According to r2SCAN+rVV10, Tl2CdTe2 (P2_1/c) has a magnetization M of 0.00 Bohr magnetons per atom.

According to DFT-r2SCAN, Ti2Ni3Zn (P6_3/mmc) has a shear modulus of 71 GPa and a Young's modulus of 187 GPa.

At the r2SCAN+rVV10 level, TbCu3Te3 (R-3) shows a K0 of 57 GPa.

At the DFT-r2SCAN level, HfZr27Te26 (Amm2) shows a magnetization M of 0.00 Bohr magnetons per atom.

At the DFT-HSE06 level, Bi2Ge2Se5 (P-3m1) shows a computed bandgap of 0.62 eV.

According to DFT-r2SCAN, the (11-1) surface of Hf2Ti3Si4 (P2_1/c) has a specific surface energy of 2.38 J/m^2.

According to DFT-HSE06, CaZn(CO3)2 (R-3) has a formation energy from the elements of -1.93 eV/atom.

At the r2SCAN+rVV10 level, PbHg7Cd24Se32 (P-43m) shows a calculated density of 6.15 g/cm^3, a decomposition energy (negative if stable) of 21 meV atom⁻¹ and an E_coh per atom of 2.57 eV/atom.

At the DFT-r2SCAN level, NaPbBi2 (Cmm2) shows a computed bandgap of 0.00 eV.

According to r2SCAN+rVV10, Cu2CdSnS4 (I-4) has a K0 of 75 GPa.

At the RPA, on RPBE's structures level, the (001) surface of Sr2CoRu3Si4 (P-4m2) shows a RPA adsorption energy of CO of -0.52 eV.

According to r2SCANh, Bi8OsSb3S16Br4 (P-1) has a computed bandgap of 0.86 eV.

At the r2SCAN+rVV10 level, antiperovskite La3InC shows a calculated density of 6.32 g/cm^3, a decomposition energy (negative if stable) of 10 meV atom⁻¹, an E_coh per atom of 5.07 eV/atom and a D(EF) of 0.56 per eV per atom.

According to r2SCAN+rVV10, the (110) surface of HgIn4Te3 (P-43m) has an ionisation energy of 4.58 eV.

According to DFT-r2SCAN, the (101) surface of Sc6As2S (C2/m) has an E_vac − EF of 2.98 eV.

According to DFT-r2SCAN, CdZn3Te4 (I-42m) has a K0 of 47 GPa.

According to DFT-r2SCAN, the (130) surface of Hf2CuN (Cmcm) has a specific surface energy of 1.96 J/m^2.

According to DFT-r2SCAN, the (301) surface of CoPd8 (I4/mmm) (remark: on (301), S next to Pd, H to Co and Pd) has an EFS(H2S dissociation, adjacent fragments, r²SCAN) of -1.66 eV.

At the DFT-r2SCAN level, the (210) surface of FeCoP (Pnma) shows a H adsorption energy (r2SCAN) of -0.652 eV.

At the DFT-r2SCAN level, the (310) surface of La2CrO6 (C2/c) (no spin) shows a specific surface energy of 0.60 J/m^2.

At the DFT-r2SCAN level, the (211) surface of PtGe32Si31 (P-43m) shows a specific surface energy of 1.32 J/m^2.

At the DFT-r2SCAN level, a V_{Ga}^× center in CaRhGa6 (P4/mmm) (Ga-rich) shows a formation energy E_f of 1.13 eV.

According to DFT-r2SCAN, HfW15C16 (Fmm2) has a K0 of 385 GPa.

According to RPA, on RPBE's structures, the (110) surface of W8Mo (I4/mmm) (sites: 2) has a RPA adsorption energy of CO of -1.55 eV.